Calculated properties

compound	functional	remark	thermodynamic threshold energy at 0 K [eV]
gas-phase ion-pair formation e⁻ + MoCpH(CO) → MoCpH⁻ + CO⁺ + e⁻	B2GP-PLYP-D3(BJ)//ωB97X-D3(BJ)	not checked against measurements	15.33
dissociative attachment process e + WSF3 → F⁻ + WSF2 in the gas phase	ωB97M-V//ωB97X-D3(BJ)	not checked against measurements	1.50